| formula | case | theory | remark | result |
|---|---|---|---|---|
| 4H-SiC (P63mc) with Ge on 2.08% of the Si sites (1.0×10²¹ cm⁻³) | periodic array of neutral dopants, site beside 4 C (hexagonal), at the undoped r2SCAN lattice, site symmetry 3m, no spin-orbit coupling | HSE06 on r2SCAN geometries | not checked against measurements; another form is close in energy, and other methods may prefer it | ΔE$_{V}$ on doping (host-core aligned) 0.004 eV; valence-band-edge spectral weight after doping 99 %; fraction of the valence band edge state on germanium 0.8 %; doping-induced conduction band edge shift (aligned at the host cores) 0.017 eV; Bloch spectral weight of the CB edge 99 %; atom-projected weight of Ge at the conduction band edge E$_{C}$ 1.2 % |
| W-doped β-Ga$_{2}$O$_{3}$ (C2/m, 4.17% of Ga sites substituted, 1.6×10²¹ cm⁻³) | ordered array of neutral impurities, 6 nearest-neighbor O, pure host's r2SCAN lattice, local symmetry C$_{s}$, spin-orbit coupling neglected | LAK on r2SCAN geometries | not checked against measurements; dopant states pin the Fermi level, so the carrier count is an estimate | ΔE$_{V}$ on doping (host-core aligned) -0.041 eV; valence-band-edge spectral weight after doping 98 %; fraction of the valence band edge state on tungsten 0.1 %; VBM exchange splitting ΔE$_{ex}$ (minority − majority) 0.019 eV; doping-induced conduction band edge shift (aligned at the host cores) 0.107 eV; Bloch spectral weight of the CB edge 82 % |
| ZnO (P63mc) with Sr on 2.78% of the Zn sites (1.2×10²¹ cm⁻³) | periodic array of neutral dopants, at the undoped r2SCAN lattice, no spin-orbit coupling | TASK on r2SCAN geometries | not checked against measurements | ΔE$_{V}$ on doping (host-core aligned) 0.020 eV; valence-band-edge spectral weight after doping 93 %; fraction of the valence band edge state on strontium 0.2 %; doping-induced conduction band edge shift (aligned at the host cores) 0.094 eV; Bloch spectral weight of the CB edge 95 %; atom-projected weight of Sr at the conduction band edge E$_{C}$ 0.6 % |
| 2H-MoS$_{2}$ (space group P63/mmc) with V replacing 2% of the Mo atoms (3.7×10²⁰ cm⁻³) | ordered uncharged dopants in a bulk layered crystal, r2SCAN+rVV10-optimized lattice of the undoped material, spin-orbit effects ignored | LAK on r2SCAN+rVV10 geometries | not checked against measurements | ΔE$_{V}$ on doping (host-core aligned) 0.053 eV; valence-band-edge spectral weight after doping 97 %; fraction of the valence band edge state on vanadium 3.6 %; doping-induced conduction band edge shift (aligned at the host cores) 0.021 eV; Bloch spectral weight of the CB edge 99 %; atom-projected weight of V at the conduction band edge E$_{C}$ 0.9 % |
| Si-doped InAs (F-43m, 6.25% of In sites substituted, 1.1×10²¹ cm⁻³) | without spin-orbit coupling, r2SCAN+rVV10 cell size and shape kept as before doping, periodically spaced neutral dopants | LAK on r2SCAN geometries | not checked against measurements | ΔE$_{V}$ on doping (host-core aligned) -0.102 eV; valence-band-edge spectral weight after doping 94 %; fraction of the valence band edge state on silicon 0.6 %; doping-induced conduction band edge shift (aligned at the host cores) -0.225 eV; Bloch spectral weight of the CB edge 95 %; atom-projected weight of Si at the conduction band edge E$_{C}$ 3.8 % |
| 2H-WS$_{2}$ (space group P63/mmc) with As replacing 2.08% of the S atoms (7.7×10²⁰ cm⁻³) | ordered uncharged dopants in a bulk layered crystal, r2SCAN+rVV10-optimized lattice of the undoped material, spin-orbit effects ignored | HSE06 on r2SCAN+rVV10 geometries | not checked against measurements | ΔE$_{V}$ on doping (host-core aligned) 0.122 eV; valence-band-edge spectral weight after doping 97 %; fraction of the valence band edge state on arsenic 2.2 %; doping-induced conduction band edge shift (aligned at the host cores) 0.026 eV; Bloch spectral weight of the CB edge 99 %; atom-projected weight of As at the conduction band edge E$_{C}$ 0.2 % |
| Se-doped GaAs (F-43m, 6.25% of As sites substituted, 1.4×10²¹ cm⁻³) | periodically doped with neutral impurities, r2SCAN cell parameters from before doping, excluding SOC | LAK on r2SCAN geometries | not checked against measurements | ΔE$_{V}$ on doping (host-core aligned) -0.135 eV; valence-band-edge spectral weight after doping 97 %; fraction of the valence band edge state on selenium 3.2 %; doping-induced conduction band edge shift (aligned at the host cores) -0.189 eV; Bloch spectral weight of the CB edge 96 %; atom-projected weight of Se at the conduction band edge E$_{C}$ 3.7 % |
| InGaZnO4 (R3m) with Ti on 25% of the Ga sites (3.1×10²¹ cm⁻³) | crystal with Ga and Zn in separate layers, periodic array of neutral dopants, at the undoped r2SCAN lattice, no spin-orbit coupling | LAK on r2SCAN geometries | not checked against measurements; dopant states pin the Fermi level, so the carrier count is an estimate | ΔE$_{V}$ on doping (host-core aligned) -0.122 eV; valence-band-edge spectral weight after doping 97 %; fraction of the valence band edge state on titanium 1.0 %; VBM exchange splitting ΔE$_{ex}$ (minority − majority) 0.006 eV; doping-induced conduction band edge shift (aligned at the host cores) 0.198 eV; Bloch spectral weight of the CB edge 94 % |
| crystalline InGaZnO$_{4}$ (R3m) containing 7.7×10²⁰ cm⁻³ of substitutional Zr on 6.25% of the In positions | periodically doped crystal, Ga and Zn segregated by layer, neutral dopants, cell held at the pristine r2SCAN size and shape, no spin-orbit interaction | LAK on r2SCAN geometries | not checked against measurements | ΔE$_{V}$ on doping (host-core aligned) -0.001 eV; valence-band-edge spectral weight after doping 98 %; fraction of the valence band edge state on zirconium 0.0 %; doping-induced conduction band edge shift (aligned at the host cores) 0.043 eV; Bloch spectral weight of the CB edge 98 %; atom-projected weight of Zr at the conduction band edge E$_{C}$ 0.4 % |
| Ge:Ga (Fd-3m, [Ga] = 6.8×10²⁰ cm⁻³, 1.56% of Ge sites) | periodically repeated neutral dopants, lattice constants fixed at the undoped r2SCAN values, no SOC, L-point conduction band edge | r²SCAN | not checked against measurements | ΔE$_{V}$ on doping (host-core aligned) 0.083 eV; valence-band-edge spectral weight after doping 98 %; fraction of the valence band edge state on gallium 2.3 %; doping-induced conduction band edge shift (aligned at the host cores) 0.059 eV; Bloch spectral weight of the CB edge 98 %; atom-projected weight of Ga at the conduction band edge E$_{C}$ 1.0 % |
| ZnO in the P63mc structure containing 5.9×10²⁰ silicon impurities per cubic centimeter on 1.39% of the zinc lattice positions | periodically doped with neutral impurities, r2SCAN cell parameters from before doping, excluding SOC | r²SCAN | not checked against measurements | ΔE$_{V}$ on doping (host-core aligned) -0.015 eV; valence-band-edge spectral weight after doping 92 %; fraction of the valence band edge state on silicon 0.0 %; doping-induced conduction band edge shift (aligned at the host cores) -0.068 eV; Bloch spectral weight of the CB edge 98 %; atom-projected weight of Si at the conduction band edge E$_{C}$ 0.5 % |
| bulk InAs (F-43m) in which 3.7% of the indium sites are occupied by cadmium (impurity density 6.6×10²⁰ cm⁻³) | without spin-orbit coupling, r2SCAN+rVV10 cell size and shape kept as before doping, periodically spaced neutral dopants | r²SCAN | not checked against measurements | ΔE$_{V}$ on doping (host-core aligned) 0.084 eV; valence-band-edge spectral weight after doping 96 %; fraction of the valence band edge state on cadmium 2.6 %; doping-induced conduction band edge shift (aligned at the host cores) 0.072 eV; Bloch spectral weight of the CB edge 99 %; atom-projected weight of Cd at the conduction band edge E$_{C}$ 1.1 % |
| bulk InAs (F-43m) in which 3.12% of the indium sites are occupied by beryllium (impurity density 5.6×10²⁰ cm⁻³) | without spin-orbit coupling, r2SCAN+rVV10 cell size and shape kept as before doping, periodically spaced neutral dopants | LAK on r2SCAN geometries | not checked against measurements | ΔE$_{V}$ on doping (host-core aligned) 0.038 eV; valence-band-edge spectral weight after doping 98 %; fraction of the valence band edge state on beryllium 0.3 %; doping-induced conduction band edge shift (aligned at the host cores) 0.054 eV; Bloch spectral weight of the CB edge 100 %; atom-projected weight of Be at the conduction band edge E$_{C}$ 1.1 % |
| zinc-blende SiC (3C, F-43m) with 6.25% Sb substitution on the Si sublattice (3.0×10²¹ dopants/cm³) | periodically doped with neutral impurities, r2SCAN cell parameters from before doping, excluding SOC | TASK on r2SCAN geometries | not checked against measurements | ΔE$_{V}$ on doping (host-core aligned) -0.123 eV; valence-band-edge spectral weight after doping 97 %; fraction of the valence band edge state on antimony 3.1 %; doping-induced conduction band edge shift (aligned at the host cores) -0.211 eV; Bloch spectral weight of the CB edge 98 %; atom-projected weight of Sb at the conduction band edge E$_{C}$ 14 % |
| Si3Ge (P-4m2) with P on 3.12% of the Ge sites (3.8×10²⁰ cm⁻³) | ordered alloy, periodic array of neutral dopants, at the undoped r2SCAN lattice, no spin-orbit coupling | HSE06 on r2SCAN geometries | not checked against measurements | ΔE$_{V}$ on doping (host-core aligned) -0.026 eV; valence-band-edge spectral weight after doping 98 %; fraction of the valence band edge state on phosphorus 0.5 %; doping-induced conduction band edge shift (aligned at the host cores) -0.082 eV; Bloch spectral weight of the CB edge 95 %; atom-projected weight of P at the conduction band edge E$_{C}$ 4.6 % |
| 2H-MoSe$_{2}$ (space group P63/mmc) with As replacing 1% of the Se atoms (3.2×10²⁰ cm⁻³) | ordered uncharged dopants in a bulk layered crystal, r2SCAN+rVV10-optimized lattice of the undoped material, spin-orbit effects ignored | LAK on r2SCAN+rVV10 geometries | not checked against measurements | ΔE$_{V}$ on doping (host-core aligned) 0.044 eV; valence-band-edge spectral weight after doping 96 %; fraction of the valence band edge state on arsenic 1.6 %; doping-induced conduction band edge shift (aligned at the host cores) 0.015 eV; Bloch spectral weight of the CB edge 99 %; atom-projected weight of As at the conduction band edge E$_{C}$ 0.1 % |
| crystalline InGaZnO$_{4}$ (R3m) containing 7.7×10²⁰ cm⁻³ of substitutional Ti on 6.25% of the In positions | periodically doped crystal, Ga and Zn segregated by layer, neutral dopants, cell held at the pristine r2SCAN size and shape, no spin-orbit interaction | TASK on r2SCAN geometries | not checked against measurements; dopant states pin the Fermi level, so the carrier count is an estimate | ΔE$_{V}$ on doping (host-core aligned) 0.010 eV; valence-band-edge spectral weight after doping 99 %; fraction of the valence band edge state on titanium 0.0 %; doping-induced conduction band edge shift (aligned at the host cores) 0.009 eV; Bloch spectral weight of the CB edge 98 %; atom-projected weight of Ti at the conduction band edge E$_{C}$ 1.0 % |
| ZnO (P63mc) with Ca on 6.25% of the Zn sites (2.6×10²¹ cm⁻³) | periodic array of neutral dopants, at the undoped r2SCAN lattice, no spin-orbit coupling | TASK on r2SCAN geometries | not checked against measurements | ΔE$_{V}$ on doping (host-core aligned) -0.001 eV; valence-band-edge spectral weight after doping 89 %; fraction of the valence band edge state on calcium 0.4 %; doping-induced conduction band edge shift (aligned at the host cores) 0.176 eV; Bloch spectral weight of the CB edge 92 %; atom-projected weight of Ca at the conduction band edge E$_{C}$ 0.8 % |
| Si3Ge (P-4m2) with In on 1.04% of the Si sites (3.8×10²⁰ cm⁻³) | ordered alloy, periodic array of neutral dopants, site beside 2 Si and 2 Ge, at the undoped r2SCAN lattice, site symmetry mm2, no spin-orbit coupling | TASK on r2SCAN geometries | not checked against measurements; another form is close in energy, and other methods may prefer it | ΔE$_{V}$ on doping (host-core aligned) 0.132 eV; valence-band-edge spectral weight after doping 85 %; fraction of the valence band edge state on indium 5.4 %; doping-induced conduction band edge shift (aligned at the host cores) 0.023 eV; Bloch spectral weight of the CB edge 98 %; atom-projected weight of In at the conduction band edge E$_{C}$ 0.4 % |
| InGaZnO4 (R3m) with B on 25% of the In sites (3.1×10²¹ cm⁻³) | crystal with Ga and Zn in separate layers, periodic array of neutral dopants, at the undoped r2SCAN lattice, site symmetry m, no spin-orbit coupling | LAK on r2SCAN geometries | not checked against measurements; the host is distorted throughout the cell | ΔE$_{V}$ on doping (host-core aligned) 0.014 eV; valence-band-edge spectral weight after doping 84 %; fraction of the valence band edge state on boron 0.0 %; doping-induced conduction band edge shift (aligned at the host cores) 0.144 eV; Bloch spectral weight of the CB edge 90 %; atom-projected weight of B at the conduction band edge E$_{C}$ 1.0 % |
| bulk SiGe (F-43m) in which 3.7% of the germanium sites are occupied by indium (impurity density 8.7×10²⁰ cm⁻³) | ordered alloy, periodically repeated neutral dopants, lattice constants fixed at the undoped r2SCAN values, no SOC | LAK on r2SCAN geometries | not checked against measurements | ΔE$_{V}$ on doping (host-core aligned) 0.239 eV; valence-band-edge spectral weight after doping 81 %; fraction of the valence band edge state on indium 9.4 %; doping-induced conduction band edge shift (aligned at the host cores) 0.064 eV; Bloch spectral weight of the CB edge 97 %; atom-projected weight of In at the conduction band edge E$_{C}$ 1.5 % |
| crystalline InGaZnO$_{4}$ (R3m) containing 7.7×10²⁰ cm⁻³ of substitutional Hf on 6.25% of the Zn positions | periodically doped crystal, Ga and Zn segregated by layer, neutral dopants, cell held at the pristine r2SCAN size and shape, no spin-orbit interaction | TASK on r2SCAN geometries | not checked against measurements | ΔE$_{V}$ on doping (host-core aligned) -0.082 eV; valence-band-edge spectral weight after doping 80 %; fraction of the valence band edge state on hafnium 0.1 %; doping-induced conduction band edge shift (aligned at the host cores) -0.092 eV; Bloch spectral weight of the CB edge 99 %; atom-projected weight of Hf at the conduction band edge E$_{C}$ 0.5 % |
| ZnO in the P63mc structure containing 8.8×10²⁰ silicon impurities per cubic centimeter on 2.08% of the zinc lattice positions | periodically doped with neutral impurities, r2SCAN cell parameters from before doping, excluding SOC | HSE06 on r2SCAN geometries | not checked against measurements | ΔE$_{V}$ on doping (host-core aligned) -0.029 eV; valence-band-edge spectral weight after doping 86 %; fraction of the valence band edge state on silicon 0.0 %; doping-induced conduction band edge shift (aligned at the host cores) -0.248 eV; Bloch spectral weight of the CB edge 98 %; atom-projected weight of Si at the conduction band edge E$_{C}$ 0.7 % |
| P63mc ZnO containing 1.2×10²¹ cm⁻³ of Ge_Zn substitutional defects (2.78% of Zn sites) | periodically doped with neutral impurities, r2SCAN cell parameters from before doping, excluding SOC | r²SCAN | not checked against measurements | ΔE$_{V}$ on doping (host-core aligned) -0.019 eV; valence-band-edge spectral weight after doping 86 %; fraction of the valence band edge state on germanium 0.0 %; doping-induced conduction band edge shift (aligned at the host cores) -0.208 eV; Bloch spectral weight of the CB edge 95 %; atom-projected weight of Ge at the conduction band edge E$_{C}$ 3.7 % |
| zinc-blende SiC (3C, F-43m) with 3.12% Al substitution on the Si sublattice (1.5×10²¹ dopants/cm³) | periodically doped with neutral impurities, r2SCAN cell parameters from before doping, excluding SOC | TASK on r2SCAN geometries | not checked against measurements | ΔE$_{V}$ on doping (host-core aligned) 0.090 eV; valence-band-edge spectral weight after doping 95 %; fraction of the valence band edge state on aluminum 1.8 %; doping-induced conduction band edge shift (aligned at the host cores) 0.080 eV; Bloch spectral weight of the CB edge 99 %; atom-projected weight of Al at the conduction band edge E$_{C}$ 1.4 % |
| InAs (F-43m) with Zn on 6.25% of the In sites (1.1×10²¹ cm⁻³) | periodic array of neutral dopants, at the undoped r2SCAN+rVV10 lattice, no spin-orbit coupling | r²SCAN | not checked against measurements | ΔE$_{V}$ on doping (host-core aligned) 0.087 eV; valence-band-edge spectral weight after doping 99 %; fraction of the valence band edge state on zinc 2.3 %; doping-induced conduction band edge shift (aligned at the host cores) 0.097 eV; Bloch spectral weight of the CB edge 100 %; atom-projected weight of Zn at the conduction band edge E$_{C}$ 2.6 % |
| Ge:Sb (Fd-3m, [Sb] = 3.4×10²⁰ cm⁻³, 0.781% of Ge sites) | periodically repeated neutral dopants, lattice constants fixed at the undoped r2SCAN values, no SOC, L-point conduction band edge | r²SCAN | not checked against measurements | ΔE$_{V}$ on doping (host-core aligned) -0.028 eV; valence-band-edge spectral weight after doping 100 %; fraction of the valence band edge state on antimony 1.0 %; doping-induced conduction band edge shift (aligned at the host cores) -0.031 eV; Bloch spectral weight of the CB edge 99 %; atom-projected weight of Sb at the conduction band edge E$_{C}$ 1.6 % |
| P63mc ZnO containing 2.6×10²¹ cm⁻³ of Al_Zn substitutional defects (6.25% of Zn sites) | periodically doped with neutral impurities, r2SCAN cell parameters from before doping, excluding SOC | LAK on r2SCAN geometries | not checked against measurements | ΔE$_{V}$ on doping (host-core aligned) -0.040 eV; valence-band-edge spectral weight after doping 75 %; fraction of the valence band edge state on aluminum 0.1 %; doping-induced conduction band edge shift (aligned at the host cores) -0.106 eV; Bloch spectral weight of the CB edge 99 %; atom-projected weight of Al at the conduction band edge E$_{C}$ 2.5 % |
| Si:Al (Fd-3m, [Al] = 3.9×10²⁰ cm⁻³, 0.781% of Si sites) | periodically doped with neutral impurities, r2SCAN cell parameters from before doping, excluding SOC | TASK on r2SCAN geometries | not checked against measurements | ΔE$_{V}$ on doping (host-core aligned) 0.085 eV; valence-band-edge spectral weight after doping 93 %; fraction of the valence band edge state on aluminum 2.2 %; doping-induced conduction band edge shift (aligned at the host cores) 0.029 eV; Bloch spectral weight of the CB edge 99 %; atom-projected weight of Al at the conduction band edge E$_{C}$ 0.4 % |
| InAs (F-43m) with Ge on 1.56% of the As sites (2.8×10²⁰ cm⁻³) | periodic array of neutral dopants, at the undoped r2SCAN+rVV10 lattice, no spin-orbit coupling | r²SCAN | not checked against measurements | ΔE$_{V}$ on doping (host-core aligned) 0.074 eV; valence-band-edge spectral weight after doping 91 %; fraction of the valence band edge state on germanium 5.2 %; doping-induced conduction band edge shift (aligned at the host cores) 0.039 eV; Bloch spectral weight of the CB edge 99 %; atom-projected weight of Ge at the conduction band edge E$_{C}$ 0.7 % |
| 2H-WS$_{2}$ (space group P63/mmc) with Cl replacing 2.08% of the S atoms (7.7×10²⁰ cm⁻³) | ordered uncharged dopants in a bulk layered crystal, r2SCAN+rVV10-optimized lattice of the undoped material, spin-orbit effects ignored | r2SCAN on r2SCAN+rVV10 geometries | not checked against measurements | ΔE$_{V}$ on doping (host-core aligned) -0.030 eV; valence-band-edge spectral weight after doping 99 %; fraction of the valence band edge state on chlorine 0.2 %; doping-induced conduction band edge shift (aligned at the host cores) -0.082 eV; Bloch spectral weight of the CB edge 91 %; atom-projected weight of Cl at the conduction band edge E$_{C}$ 1.8 % |
| Si3Ge (P-4m2) with P on 1.56% of the Ge sites (1.9×10²⁰ cm⁻³) | ordered alloy, periodic array of neutral dopants, at the undoped r2SCAN lattice, no spin-orbit coupling | TASK on r2SCAN geometries | not checked against measurements | ΔE$_{V}$ on doping (host-core aligned) -0.013 eV; valence-band-edge spectral weight after doping 98 %; fraction of the valence band edge state on phosphorus 0.2 %; doping-induced conduction band edge shift (aligned at the host cores) -0.042 eV; Bloch spectral weight of the CB edge 99 %; atom-projected weight of P at the conduction band edge E$_{C}$ 1.6 % |